{"compound": "amorphous form of InGaZnO4", "system": "O atom (bonded to 1 Ga and 2 Zn; to 2 Ga and 2 Zn without the defect; 3.92 Å from the defect) at an O vacancy holding one H (charge -1; as H on metal; the missing O was bonded to 1 In, 2 Ga and 1 Zn; nearest metals Ga at 1.8 Å, Ga at 2.1 Å, In at 2.3 Å, Zn at 2.4 Å and In at 3.7 Å)", "method": "r2SCAN meta-GGA", "remark": "such values missed their lab check; a learned potential made the glass; metals trap two of the electrons, and in HSE06 such forms are almost never as stable as charge +1", "electric quadrupole coupling constant C_Q of the O-17 nucleus [MHz]": 3.81, "quadrupole asymmetry parameter η": 0.84}